Calculated properties

compound; case; theory; remark; result
amorphous TiO2 with 4.1 OH per nm²; reaction MoCp2H2 → MoH(C5H5)2* + H* (MoCp2H2 = bis(cyclopentadienyl)dihydridomolybdenum), 1.46 nm² cell; optB88-vdW//r2SCAN+rVV10; "not checked against measurements; one patch of a glass that a learned potential made"; energy of the adsorbed products relative to the separated reactants 0.02 eV
reaction Ru(EtCp)* → Ru(cyclo[C(CHCH3)CHCHCHCH])* + H* on Al-terminated RuAl(100); -; RPBE//rev-vdW-DF2; this method puts whole depositions too far uphill; reaction energy at infinite separation of the adsorbed species 0.78 eV
the reaction NbCl5* + H* → NbCl4* + HCl* on Si-terminated NbSi2(10-12); -; rev-vdW-DF2; this method puts whole depositions too far uphill; reaction energy at infinite separation of the adsorbed species 1.01 eV
formation of Mo(NH)F3* and F* from Mo(NH)F4* on the Mo/N-terminated β-Mo2N(001) slab; -; r2SCAN+rVV10//rev-vdW-DF2; this method puts whole depositions too far uphill; reaction energy at infinite separation of the adsorbed species -0.41 eV
α-cristobalite SiO2(101) at a single-silanol coverage of 4.9 groups/nm²; "etch step (*O)SnF3 + HF(g) + H2O(g) → *OH + H2O(g) + SnF4(g) (HF breaking the last Sn-O back bond, with H2O as the proton's relay; once the site has reacted with 2 HF; Sn in place of the reacting Si atom; the site also has a dative bond to *OH), lateral cell size: 1.63 nm²"; r2SCAN+rVV10; not checked against measurements; net energy change from separated reactants to separated products at the best site located 1.05 eV
the reaction CH3N(CH2)CH2* → CH3N(CH)CH2* + H* on Mo(110); -; RPBE//rev-vdW-DF2; not checked against measurements; reaction energy at infinite separation of the adsorbed species -0.35 eV
surface dissociation of adsorbed P2 to 2 adsorbed P atoms on the aluminum-terminated (110) facet of Al3Ti; -; r2SCAN+rVV10//rev-vdW-DF2; not checked against measurements; reaction energy at infinite separation of the adsorbed species 0.23 eV
the reaction NH* → H* + N* on Co(0001); -; RPBE//rev-vdW-DF2; not checked against measurements; reaction energy at infinite separation of the adsorbed species 0.20 eV
amorphous Si3N4; reaction Si-N + H2S → Si-SH + H-N of one molecule with one Si-N bond, at one 1.81 Å bond picked as typical, with the attacked Si bonded to 4 N, and the leaving N to 3 Si at angles of 114° and 125° to the bond; r2SCAN on r2SCAN+rVV10 geometries; "the same calculation in r2SCAN+rVV10 missed its lab check on reaction energies; a learned potential made the glass; other bonds change too"; E(product) − E(empty glass) − E(free molecule) 4.32 eV
W(110) whose terrace holds 0.9 F atoms per nm²; etch step *W + *F → WF(g) (the W is an adatom, and takes F from the terrace), in-plane supercell area: 1.13 nm2; rev-vdW-DF2//r2SCAN+rVV10; "not checked against measurements; the open-shell product is less sure"; "reaction energy including product desorption 6.83 eV; desorption energy of the gaseous product from its lowest adsorbed form found 7.46 eV"
Si(100)-(2×1), with one H on each dimer atom; reaction Si3H8 → SiH(SiH3)2* + H* (opening one of the surface's Si-Si bonds), 1.18 nm² cell; r2SCAN+rVV10; not checked against measurements; energy of the adsorbed products relative to the separated reactants -0.43 eV
Rh(111) whose terrace holds 1.0 Cl atoms per nm²; etch step *Rh + *Cl → RhCl(g) (the Rh is an adatom, and takes Cl from the terrace), in-plane supercell area: 0.99 nm2; RPBE//r2SCAN+rVV10; "not checked against measurements; its electronic state is in doubt; r2SCAN+rVV10's magnetism here may be an artefact"; reaction energy with the products still adsorbed -0.11 eV